First-principles data

monoclinic S4SnV in #13, neutral S-site vacancy (v(S)) (next to 2 Sn and 1 V), 24-atom cell by r2SCAN+D3(BJ) => mean outward displacement of first-shell atoms from the defect site 0.259 Å, maximum displacement of a host atom from its unrelaxed position 0.313 Å
triclinic CdHg5S6 in #1, neutral Hg-site vacancy (VHg) (site 3 of 3), 24-atom cell by r2SCAN+D3(BJ) => mean outward displacement of first-shell atoms from the defect site 0.608 Å, maximum displacement of a host atom from its unrelaxed position 0.678 Å
rhombohedral CrKS2 in #160, neutral S-site vacancy (VS) (site 2 of 2), 28-atom cell by r²SCAN => mean outward displacement of first-shell atoms from the defect site 0.141 Å, maximum displacement of a host atom from its unrelaxed position 0.141 Å
orthorhombic LaN2OTa in #26, neutral Ta-site vacancy (VTa), 40-atom cell by r²SCAN => mean outward displacement of first-shell atoms from the defect site 0.103 Å, maximum displacement of a host atom from its unrelaxed position 0.391 Å
hexagonal HfSe in #194, neutral Hf-site vacancy (VHf), 36-atom cell by r²SCAN => mean outward displacement of first-shell atoms from the defect site -0.086 Å, maximum displacement of a host atom from its unrelaxed position 0.122 Å
tetragonal Nb14WZn in #123, neutral antisite W on the Nb sublattice (WNb) (site 2 of 5), 32-atom cell by r²SCAN => mean outward displacement of first-shell atoms from the defect site -0.043 Å, maximum displacement of a host atom from its unrelaxed position 0.048 Å
monoclinic Al2N4ScY in #10, neutral antisite Al on the Y sublattice (AlY), 32-atom cell by r²SCAN => mean outward displacement of first-shell atoms from the defect site -0.160 Å, maximum displacement of a host atom from its unrelaxed position 0.173 Å
tetragonal CdF6Fr2K in #87, neutral F-site vacancy (VF) (site 1 of 2), 30-atom cell by r²SCAN (remark: doubtful: a label or description may not fit the structure that was computed) => mean outward displacement of first-shell atoms from the defect site 0.128 Å, maximum displacement of a host atom from its unrelaxed position 0.252 Å
cubic Fe3Pt in #223, neutral antisite Fe on the Pt sublattice (FePt), 32-atom cell by r²SCAN => mean outward displacement of first-shell atoms from the defect site -0.051 Å, maximum displacement of a host atom from its unrelaxed position 0.055 Å
monoclinic Cd5MgSeTe5 in #6, neutral Te-site vacancy (VTe) (site 1 of 5), 24-atom cell by GGA-PBEsol => mean outward displacement of first-shell atoms from the defect site -0.329 Å, maximum displacement of a host atom from its unrelaxed position 0.796 Å
rhombohedral FeMn2O6Ta in #146, neutral antisite Mn on the Fe sublattice (MnFe), 40-atom cell by r²SCAN => mean outward displacement of first-shell atoms from the defect site 0.093 Å, maximum displacement of a host atom from its unrelaxed position 0.263 Å
monoclinic I4InK2Na in #10, neutral K-site vacancy (VK) (site 1 of 2), 32-atom cell by HSE => mean outward displacement of first-shell atoms from the defect site 0.146 Å, maximum displacement of a host atom from its unrelaxed position 0.388 Å
AgNCO in P21/m, neutral C vacancy, 32-atom cell by r2SCAN+D3(BJ) => mean outward displacement of first-shell atoms from the defect site -1.390 Å, maximum displacement of a host atom from its unrelaxed position 1.468 Å
cubic Mo5V3 in #229, neutral Mo-site vacancy (v(Mo)) (next to 8 Mo), 32-atom cell by r²SCAN => mean outward displacement of first-shell atoms from the defect site -0.062 Å, maximum displacement of a host atom from its unrelaxed position 0.062 Å
Pd2AuSn in P4/mmm, neutral Au-on-Pd antisite, 32-atom cell by r²SCAN => mean outward displacement of first-shell atoms from the defect site 0.020 Å, maximum displacement of a host atom from its unrelaxed position 0.079 Å
CaLa2Zn in P4/mmm, neutral Zn vacancy, 32-atom cell by r²SCAN => mean outward displacement of first-shell atoms from the defect site -0.065 Å, maximum displacement of a host atom from its unrelaxed position 0.070 Å